orthorhombic Cr6NiRh5 (Immm) was studied in r²SCAN, where its plasma frequency equals 4.12 eV, its Fermi velocity vF (rms) equals 2.83 ×10⁵ m/s, its ρλ equals 9.01 ×10⁻¹⁶ Ω m², its lowest free-carrier plasma energy equals 3.86 eV, its largest principal plasma frequency equals 4.27 eV and its ρλ product along the best axis equals 8.13 ×10⁻¹⁶ Ω m².
Within r2SCAN+rVV10, HgIn2IBr (C2/m) is found to have an E_form of -0.41 eV atom⁻¹.
monoclinic Y2ScIn (P2_1/m) was studied in r²SCAN, where its shortest Sc–In distance equals 2.98 angstrom and its shortest Y–In distance equals 3.15 angstrom.
The 119Sn Mössbauer spectrum of 1T-SnSeS was studied in r2SCAN+rVV10, where its δ(Sn) relative to CaSnO3 or SnO2 equals 1.23 mm/s, its electric quadrupole splitting at the tin nucleus equals -0.06 mm/s, its principal component of the electric field gradient at the tin site equals 0.71 ×10²¹ V/m² and its EFG asymmetry parameter η at the Sn site equals 0.00.
triclinic BaNbF6 (P-1) was studied in r²SCAN, where its principal component of the electric field gradient at the barium site equals 7.60 ×10²¹ V/m², its EFG asymmetry parameter η at the Ba site equals 0.58, its modulus of the barium nuclear quadrupole coupling e²Qq/h equals 43.4 MHz, its highest ν_NQR(Ba) equals 22.9 MHz, its principal component of the electric field gradient at the niobium site equals 10.1 ×10²¹ V/m² and its EFG asymmetry parameter η at the Nb site equals 0.55.
Within r2SCAN+U+rVV10 shifted to the HSE06 gap, monoclinic RbMnSnBr5 (C2/c) is found to have a principal refractive index at 589 nm (axis close to the bc-plane normal) of 2.01, a refractive index at 589 nm for light polarized along b of 2.02 and a refractive index at 589 nm at 5° to the c axis of 2.08.
Within r²SCAN, tetragonal Y2FeAlC (P4/mmm) is found to have an interband ε2 at 0.5 eV of 30, an interband ε2 at 0.75 eV of 23, an interband ε2 at 1 eV of 15, an interband ε2 at 1.25 eV of 15, an interband ε2 at 1.5 eV of 18 and an interband ε2 at 2 eV of 22.
Within r2SCAN+rVV10, orthorhombic Sr2BiSnSe5 (Cmc2_1) is found to have a density of states at the Fermi level with spin-orbit coupling of 0.18 per eV per atom.
Within r2SCAN+U, monoclinic In2NpI4Br2 (C2/m) is found to have an E_form of -0.99 eV atom⁻¹.
PdSb2O4 (P4/ncc) was studied in r²SCAN, where its modulus of the oxygen nuclear quadrupole coupling e²Qq/h equals 5.51 MHz and its highest ν_NQR(O) equals 1.64 MHz.
NaCa2EuF8 (I4/mmm) was studied in r²SCAN, where its mean atomic volume equals 13.5 Å³/atom.
orthorhombic Ag2GeO3 (silver metagermanate) (P2_12_12_1) was studied in r²SCAN, where its B/G equals 5.13, its speed of longitudinal sound waves equals 4.16 km/s, its transverse acoustic velocity equals 1.63 km/s, its mean acoustic wave velocity equals 1.85 km/s, its θD equals 227 K and its theoretical minimum κL equals 0.70 W/(m K).
monoclinic C10H24BrN2NaO5 (C2) was studied in r2SCAN+rVV10, where its bulk modulus −V(∂P/∂V) equals 19.4 GPa.
monoclinic CaV3(P2O7)2 (P2_1/c) was studied in r2SCAN+U, where its mean atoms-in-molecules (AIM) basin volume for Ca equals 12.7 Å^3, its mean atoms-in-molecules (AIM) basin volume for V equals 10.3 Å^3, its mean atoms-in-molecules (AIM) basin volume for P equals 2.8 Å^3 and its mean atoms-in-molecules (AIM) basin volume for O equals 14.3 Å^3.
Within r²SCAN, tetragonal Ca3AgSn12 (P4/mmm) is found to have a shortest Ag–Sn distance of 3.25 angstrom, a Sn–Sn nearest-neighbor distance of 3.25 angstrom and a shortest Ca–Sn distance of 3.32 angstrom.
Within r²SCAN, tetragonal Ba3Pu2O7 (I4/mmm) is found to have a net spin moment of 0.00 Bohr magnetons per atom.